Q: What does Boltzmann equation in PET-MAD, on a structure that the potential relaxed and DFT didn't, with Hg's mass set to 24 give for As2HgO6 [#162] (temperature: 300, grain: 50, mass of: Hg, mass: 24.0)?
A: The average lattice thermal conductivity at room temperature for a grain size of 50 nm (BTE, machine-learning potential, atomic mass of one element changed) is 8.07 W/m-K.

Q: What does Boltzmann equation in PET-MAD, on a structure that the potential relaxed and DFT didn't, with Pt's mass set to 106.4 give for O7Pt2Y2 [#227] (temperature: 300, grain: 50, mass of: Pt, mass: 106.4)?
A: The average lattice thermal conductivity at room temperature for a grain size of 50 nm (BTE, machine-learning potential, atomic mass of one element changed) is 6.18 W/m-K.